Calculated properties

Crystal & System & Functional & Remark & Result \\
\hline
CHFClI⁻(g, loosely bound complex) → CHClI⁻(g) + F(g) & - & ωB97M-V//ωB97X-D3(BJ) & not checked against measurements & ΔE_diss(0 K) 4.24 eV \\
InGaZnO4 with an amorphous structure & In atom (neighbours O at 2.03, 2.10, 2.15, 2.40 and 2.53 Å; H at 1.92 Å; nearest metal Zn at 3.00 Å; 1.92 Å from the defect) at interstitial H (charge -1; as H on metal; nearest metals In at 1.9 Å, In at 2.0 Å, Zn at 3.3 Å, Zn at 3.3 Å and Ga at 3.3 Å) & LAK ΔSCF on r2SCAN geometries & not checked against measurements; a learned potential made the glass; usually not the lowest form at this charge; without the cell's charged background, about 0.2 eV higher per unit of positive charge & In 3d XPS binding energy shift vs. the mean over In atoms in the defect-free film -0.34 eV \\
amorphous In-Ga-Zn oxide (In:Ga:Zn = 3:1:1) & O atom (bonded to 3 In and 1 Ga; 3.56 Å from the defect) at interstitial H (charge -1; as H on metal; nearest metals In at 1.8 Å, Ga at 1.8 Å, In at 3.1 Å, Ga at 3.1 Å and In at 3.4 Å) & LAK on r2SCAN geometries & such values missed their lab check; a learned potential made the glass; usually not the lowest form at this charge & ¹⁷O quadrupole coupling constant (C_Q) 2.61 MHz \\
product complex of the gas-phase abstraction WH2Cp2 + Cl → WHCp2 + HCl & doublet & PBE0-D3(BJ)//ωB97X-D3(BJ) & not checked against measurements; strong spin-orbit coupling is left out & enthalpy relative to the separated reactants at 298 K -165.8 kJ mol⁻¹ \\
reaction of H3PO4 with Si(OSiH3)2F–OSiH3 (model compound for SiO2) that cleaves the Si–O linkage in aqueous solution & 3 further explicit waters, etchant at 1 mol/L, associative path & LC-ωPBE-D3(BJ)/SMD//B3LYP-D4 & this method missed its lab check; the change with temperature is unreliable & decadic logarithm of the Eyring–Polanyi rate per bond in s⁻¹ at 80 °C with etchant at 1 mol dm⁻³ 2.6; decadic logarithm of the Eyring–Polanyi rate per bond in s⁻¹ at 160 °C with etchant at 1 mol dm⁻³ 2.4 \\
alpha-quartz GeO2 & Zn_{Ge} & DFT (r2SCAN) & this charge state isn't settled & Bader charge on Zn for defect charge state q = +4 1.40 e; Bader charge on Zn for defect charge state q = +3 1.36 e; Bader charge on Zn for defect charge state q = +2 1.35 e; Bader charge on Zn for defect charge state q = 0 1.51 e \\
Hf0.5Zr0.5O2:Sn (polar orthorhombic, Pca2_1) with Sn on 6.25% of cation sites and 3.12% of O sites vacant, the vacancies uncompensated & stress-free, one quasi-random Hf15Zr15Sn2O62 cell, uniform polarization reversal through the tetragonal structure & DFT (PBEsol) & the same calculation in r2SCAN+rVV10 missed its lab check; the tetragonal structure is distorted; real films switch at far lower fields & ideal coercive field from the steepest point of the switching energy profile, forward 11.7 MV/cm; theoretical intrinsic coercivity from the steepest slope of the polarization-reversal path, backward 5.6 MV/cm \\
4H-SiC & Mg_{C}, 4H polytype, quasi-cubic (k) C site, charge +4, Mg relaxed off the site, like an interstitial beside a vacancy & DFT (PBEsol) & from a small supercell, whose images affect the defect strongly & minimum magnesium–carbon separation within the combined coordination environment of Mg and its starting site 2.16 Å; minimum magnesium–silicon separation within the combined coordination environment of Mg and its starting site 2.35 Å; interatomic distance from Mg to each of its 2nd to 3rd nearest Si among the neighbours of Mg and of its original site 2.46 Å; interatomic distance between Mg and the 4th nearest of the silicon atoms neighboring it or its starting position 2.86 Å \\